Calculated properties

formula & space group & case & method & remark & result & measured \\
\hline
tetragonal AgAu$_{4}$ & I4/m, tetragonal & - & WC & - & DOS within ~0.2 eV of E$_{F}$ 0.277 states/eV per atom & - \\
tetragonal InNiPd$_{2}$ & P4/mmm, tetragonal & - & PBEsol+DMFT & - & largest persistent d-electron local moment in the paramagnet 0.731 Bohr magnetons; highest instantaneous on-site magnetic moment of the d electrons 1.046 Bohr magnetons; m*/m$_{band}$ 5.092 & - \\
monoclinic Al$_{4}$Ga$_{8}$AsPSb$_{10}$ & Cm, monoclinic & - & r2SCAN meta-GGA & - & unit cell dimension a 42.62 Å; unit cell dimension b 4.288 Å; lattice parameter c 7.421 Å; ρ$_{calc}$ 4.946 g/cm^3; mean nearest-neighbour distance 2.591 Å; angle between the a and c axes of the conventional cell 100.0 degrees & - \\
SrYMg4Co2 & Amm2 & on the lattice of SrYMg4Pt2 & mBEEF & - & net magnetic moment μ 0.37 μ_B/atom & - \\
SrV2O5 & Pmmn & - & HISS & - & largest atomic spin magnetic moment 0.776 Bohr magnetons & - \\
hexagonal Ni$_{2}$YSb & P6$_{3}$/mmc, hexagonal & - & PET-OMat-S (machine-learned potential) & without LO-TO splitting & highest-frequency Γ mode without LO–TO splitting 204 cm⁻¹ & - \\
TaMo3S7Se & P3m1 & - & AM05 & - & DOS within ~0.4 eV of E$_{F}$ 0.189 states/eV per atom & - \\
Rb2Ag2ZrSe4 & C222 & - & HSE06 hybrid DFT & - & calculated band-gap energy 2.51 eV & - \\
tetragonal AgY$_{4}$Mg$_{3}$ & P4/mmm, tetragonal & -1.5% biaxial strain in the (110) plane & r2SCAN meta-GGA & - & unit cell dimension a 3.743 Å; lattice parameter c 14.86 Å; ρ$_{calc}$ 4.281 g/cm^3; mean nearest-neighbour distance 3.186 Å; shortest center-to-vertex distance in the Ag coordination polyhedron 3.130 Å; first-shell Ag bond distance (max.) 3.181 Å & - \\
3C-SiC & - & +1% biaxial strain in the (111) plane & AM05 & - & electron band mass 0.29 m₀ & unstrained SiC (zincblende, F-43m): electron mass = 0.31 m_e \\
orthorhombic Pb$_{4}$BaS$_{5}$ & Immm, orthorhombic & - & DFT (PBEsol) & - & calculated band-gap energy 0.93 eV & - \\
orthorhombic Hg$_{2}$MgPb$_{3}$Te$_{6}$ & Cmmm, orthorhombic & at 8 GPa & r2SCAN meta-GGA & - & calculated band-gap energy 0.00 eV & - \\
trigonal AlGa$_{5}$N$_{3}$P$_{3}$ & P3m1, trigonal & - & r2SCAN meta-GGA & - & formation energy from the elements -0.41 eV atom⁻¹ & - \\
hexagonal PbY$_{2}$C & P6$_{3}$/mmc, hexagonal & - & DFT (PBEsol) & - & DOS within ~0.2 eV of E$_{F}$ 0.421 states/eV per atom; G$_{VRH}$ 48.98 GPa; Young's modulus (Voigt–Reuss–Hill average) 121.9 GPa; stiffness matrix element C11 153.3 GPa; stiffness matrix element C12 49.26 GPa; stiffness matrix element C13 40.93 GPa & - \\
rhombohedral SnU & R$\bar{3}$m, rhombohedral & +2.4% uniaxial strain along [0001], other dimensions held & DFT (PBEsol) & - & calculated band-gap energy 0.00 eV & - \\
orthorhombic Ag$_{2}$Pd$_{3}$Sb & Cmmm, orthorhombic & - & DFT (PBEsol) & doubtful: it relaxed to a cell whose proportions differ from the given one's by over 8% & lowest Γ-point phonon frequency excluding acoustic modes (imaginary reported as negative) 87.89 cm⁻¹ & - \\